TiVCo in Cmcm
functional: DFT (r2SCAN)
intensity reflection coefficient at 450 nm: 55 %
intensity reflection coefficient at 550 nm: 55 %
intensity reflection coefficient at 633 nm: 57 %
intensity reflection coefficient at 650 nm: 57 %